{"formula": "amorphous SiO₂ surface model (OH coverage = 4.1 nm⁻²)", "case": "gain peak (mostly the O-H stretch of hydrogen-bonded OH bonded to Si) in the infrared difference spectrum (after less before, reacting groups only, field normal to the surface, 20 cm-1 line width) of the step O-H* + SiMe3Cl → O-SiMe3* + HCl, 1.5 nm² cell", "xc": "r²SCAN+rVV10", "remark": "not checked against measurements; one small patch, and a learned potential made the glass; the product may have lower forms", "gain in integrated IR intensity per cell, taken as that of one line of matching height [km/mol]": 23}
{"formula": "clean Si(100)-p(2×2) with buckled dimers", "case": "gain peak (mostly the antisymmetric C-H stretch of CH3 bonded to N; the lower in wavenumber of 2 such) in the infrared difference spectrum (after less before, reacting groups only, field normal to the surface, 20 cm-1 line width) of the step SiMe3(NMe2) → SiMe3* + NMe2*, 1.2 nm² cell", "xc": "r²SCAN+rVV10", "remark": "not checked against measurements; this method's intensities are noisy on Si and Ge, and weak ones by twofold or more; the product may have lower forms", "gain in integrated IR intensity per cell, taken as that of one line of matching height [km/mol]": 24}
{"formula": "β-Si3N4(0001) with 6.0 NH2 and 6.0 NH per nm²", "case": "gain peak (mostly the C-H stretch of CH3 bonded to N) in the infrared difference spectrum (after less before, reacting groups only, field normal to the surface, 20 cm-1 line width) of the step N-H* + SiMe2(NMe2)2 → N-SiMe2(NMe2)* + HNMe2, 1.5 nm² cell", "xc": "r²SCAN+rVV10", "remark": "not checked against measurements; the product may have lower forms", "gain in integrated IR intensity per cell, taken as that of one line of matching height [km/mol]": 100}